At the r2SCAN level, V$_6$Sr$_8$O$_{19}$ (021) [C2/m, no. 12] shows an E$_{surf}$ of 1.04 J m⁻².
According to r2SCAN, IrNbGe (112) [Pnma, no. 62] has an E$_{surf}$ of 1.90 J m⁻².
According to r²SCAN+rVV10, the (221) surface of Ca3AuN [Pm-3m] has an E$_{surf}$ of 0.99 J m⁻².
At the r2SCAN level, Fe$_4$Ba$_4$O$_{11}$ ($\bar{1}$11) [P1, no. 1] (remark: may be polar) shows an E$_{surf}$ of 0.90 J m⁻².
At the r2SCAN level, InPt$_3$Mg$_2$ (131) [Cmmm, no. 65] shows an E$_{surf}$ of 1.20 J m⁻².
At the r2SCAN level, Be$_2$Zr (10$\bar{1}$1) [P6/mmm, no. 191] shows an E$_{surf}$ of 1.86 J m⁻².
According to r2SCAN, Tl$_3$Pd$_2$Gd$_3$ (20$\bar{2}$1) [P$\bar{6}$2m, no. 189] has an E$_{surf}$ of 0.97 J m⁻².
At the r2SCAN level, C15 Rh$_2$Ho (311) shows an E$_{surf}$ of 1.96 J m⁻².
According to r2SCAN, the (10-17) surface of NiSnO3 [R-3] has an E$_{surf}$ of 1.16 J m⁻².
At the r²SCAN+rVV10 level, Zr$_4$AlN$_3$ (10$\bar{1}$1) [P6$_3$/mmc, no. 194] shows an E$_{surf}$ of 2.27 J m⁻².
According to r2SCAN, ZnNiZr$_4$ (332) [I422, no. 97] (spin polarization neglected) has an E$_{surf}$ of 1.75 J m⁻².
At the r²SCAN+rVV10 level, the (11-20) surface of BiAsSe3 [R3m] shows an E$_{surf}$ of 0.44 J m⁻².
According to PBEsol, AlHf$_2$ (312) [I4/mcm, no. 140] has an E$_{surf}$ of 2.01 J m⁻².
At the r²SCAN+rVV10 level, the (010) surface of Ga2GeI8 [C2/m] shows an E$_{surf}$ of 0.10 J m⁻².
According to r²SCAN+rVV10, GaAg$_9$Se$_6$ (110) [P2$_1$3, no. 198] has an E$_{surf}$ of 0.51 J m⁻².
According to r²SCAN+rVV10, AgGe$_2$Te$_3$ (010) [Immm, no. 71] has an E$_{surf}$ of 0.42 J m⁻².
According to r²SCAN+rVV10, ordered KBr$_{0.5}$Cl$_{0.5}$ (10$\bar{1}$4) [R$\bar{3}$m, no. 166] has an E$_{surf}$ of 0.20 J m⁻².
According to r²SCAN+rVV10, Tb$_2$PbTe$_4$ (100) [Pnma, no. 62] has an E$_{surf}$ of 0.46 J m⁻².
At the r2SCAN level, Zn$_8$Ge$_3$Si$_4$CP$_{16}$ (101) [I$\bar{4}$, no. 82] (remark: may be polar) shows an E$_{surf}$ of 0.96 J m⁻².
At the r2SCAN level, the (103) surface of LiLaBi2 [P4/nmm] shows an E$_{surf}$ of 0.68 J m⁻².
At the r²SCAN+rVV10 level, the (100) surface of Cu2CdSnTeS3 [Cm] (remark: may be polar) shows an E$_{surf}$ of 0.53 J m⁻².
At the r2SCAN level, MnCa$_2$Si$_2$O$_7$ (110) [P$\bar{4}$2$_1$m, no. 113] shows an E$_{surf}$ of 1.11 J m⁻².
According to r2SCAN, In$_2$Eu$_2$Ca$_2$N (101) [I4$_1$/amd, no. 141] has an E$_{surf}$ of 0.74 J m⁻².
According to r²SCAN+rVV10, HgGeTe (100) [Pnma, no. 62] has an E$_{surf}$ of 0.26 J m⁻².
At the r²SCAN+rVV10 level, NbHf$_2$Ge$_2$ (211) [P4/mbm, no. 127] shows an E$_{surf}$ of 2.22 J m⁻².
At the r2SCAN level, the (001) surface of Nb3Si [I-4] shows an E$_{surf}$ of 2.45 J m⁻².
At the r2SCAN level, Ba$_6$Ga$_2$O$_{10}$ (101) [I4/m, no. 87] shows an E$_{surf}$ of 0.49 J m⁻².
According to r2SCAN, Ru$_5$MgSc$_6$ (101) [Immm, no. 71] has an E$_{surf}$ of 1.77 J m⁻².
At the r²SCAN+rVV10 level, Rh$_3$EuB (110) [Pm$\bar{3}$m, no. 221] shows an E$_{surf}$ of 2.21 J m⁻².
At the r²SCAN+rVV10 level, NbAs (107) [I4$_1$md, no. 109] shows an E$_{surf}$ of 2.32 J m⁻².
At the r²SCAN+rVV10 level, CuZr$_5$Sb$_3$ (21$\bar{3}$0) [P6$_3$/mcm, no. 193] shows an E$_{surf}$ of 1.67 J m⁻².
According to r2SCAN, Ga$_2$Ge$_2$O$_7$ (11$\bar{1}$) [C2/c, no. 15] has an E$_{surf}$ of 0.90 J m⁻².